Simulation summary

Crystal & Symmetry & System & Theory & Density of electronic states g(E) within roughly 0.4 eV on either side of the Fermi level [states/eV per atom] \\
\hline
KLaTa₂O₆ (potassium lanthanum tantalum oxide) & Fm3̄m, no. 225 & - & HSE06 hybrid DFT & 0.254 \\
rock-salt scandium nitride & Fm3̄m, no. 225 & scandium-site calcium, 1/27 substitution & DFT (PBEsol) & 0.115 \\
Ti₄C₃Sb & P6₃/mmc, no. 194 & - & LAK & 0.385 \\
intermetallic Pd₉GaSn₂ & I4mm, no. 107 & neutral gallium-on-tin antisite defect (site 2 of 2), 24-site supercell & DFT-LDA & 0.380 \\